DFT results

According to r2SCAN+rVV10, the ligand transfer F* + HCOOH → HCOO* + HF, which hands HCOO to a top Zn atom (originally bonded to 5 F) on ZnF2(110) facet (periodic surface cell, 1.65 nm² in area) has an O-Zn separation at the saddle point (bond formed in the reaction) of 2.00 Å, a H-F separation at the saddle point (bond formed in the reaction) of 1.11 Å, a r(H-O) at the TS, bond broken of 1.29 Å, a F-Zn distance at the transition state, a bond that the reaction breaks, shorter of two of 2.05 Å, a F-Zn interatomic distance at the saddle point, longer of two bonds the reaction breaks of 2.89 Å and a minimum possible magnitude of the TS imaginary frequency of 169 1/cm.